First-principles data

crystal  symmetry  case  functional  remark  result
KNb2O5  Cmcm  -  DFT (r2SCAN)  -  formation energy -2.69 eV per atom
Nd2Te3O12  P-3m1  -  hybrid DFT (HSE06)  -  formation energy -1.72 eV per atom
In9RhTe8  R-3  -  r²SCAN+rVV10  -  bulk modulus 49 GPa
Na2(NO2)(NO3)  C2  -  DFT (r2SCAN)  -  bulk modulus 23 GPa
ordered ZrFeGe0.5Si0.5(001) surface  Pmma  -  DFT (r2SCAN)  -  surface energy 1.88 J/m²
PbSb2O6-type calcium metaantimonate(0001) surface  P-31m  a different cut  DFT (r2SCAN)  may be polar  surface energy 2.23 J/m²
lanthanum niobate (LaNbO4)  C2/c  -  r²SCAN+rVV10  -  bulk modulus 136 GPa
CsLa3Pd2Te3  P-3m1  -  r²SCAN+rVV10  -  bulk modulus 46 GPa
CsPt5SnTe2  Pmma  -  DFT (r2SCAN)  -  density 11.57 g/cm³; cohesive energy 4.58 eV/atom; states at Fermi level 0.31 per eV per atom
HfNb4C5  I4/mmm  -  DFT-PBEsol  -  density 9.02 g/cm³; energy above competing phases 14 meV/atom; states at Fermi level 0.34 per eV per atom
Ag7V8O24  P2  -  DFT (r2SCAN)  -  density 4.52 g/cm³; energy above competing phases 21 meV/atom; cohesive energy 5.09 eV/atom; states at Fermi level 0.26 per eV per atom
Sr2Zr3N5  P2_1/m  -  DFT (r2SCAN)  -  volume 14.1 Å³ per atom
AlRhO3  R3c  -  hybrid DFT (HSE06)  -  calculated least direct gap 3.72 eV
Ba2Cd3O5  C2/m  gap: HSE06, wavelength: 589, thickness: 500  r²SCAN with independent particles and HSE06's gap, at 589 nm  -  refractive index at 589 nm, if that lies below the direct gap 2.21; birefringence at 589 nm, if that lies below the direct gap 0.042
KTh2Ga2Ge2N2  R-3m  -  r²SCAN+rVV10  -  bulk modulus 65 GPa
NaTaW3O12  C2/c  -  hybrid DFT (HSE06)  -  calculated band gap 4.42 eV
Co2IrPd6Pt  P4/mmm  double counting: fixed, kelvin: 600  r²SCAN+DMFT at 600 K with a fixed double counting  -  magnetic ions' share of the states at the poorer edge of the gap by DMFT, taken as 0 if there is no gap or a wide band sets it 0.00 %
Ba5Sc2Sn2O11F2  I4/mmm  -  DFT (r2SCAN)  -  formation energy -3.12 eV per atom
Ca3Y7Ge6  P312  -  DFT (r2SCAN)  -  net magnetic moment 0.05 μB per atom
Cs3Ta2As4O12Cl  P-1  Ge on As's site  derived from HSE06, and from the study of a defect (r²SCAN, against HSE06's band edges)  -  distance of the dopant's acceptor level from the nearer band edge 2.20 eV
rock salt magnesium selenide  -  -  an optimally tuned hybrid (PBE-based)  -  tuned share of exact exchange at short range 36.9 %; spread of the Wannier function that it's tuned on 2.31 Å²
TiGeF6  P-1  -  DFT (r2SCAN)  -  shear modulus 8 GPa; Young's modulus 18 GPa
Ba2Ag2NiO2Se2  I4/mmm  -  hybrid DFT (HSE06)  -  calculated least direct gap 1.51 eV; calculated band gap with spin-orbit coupling 1.41 eV
thortveitite-type calcium pyroarsenate  -  -  DFT (r2SCAN)  -  density 3.59 g/cm³; energy above competing phases 9 meV/atom; cohesive energy 4.98 eV/atom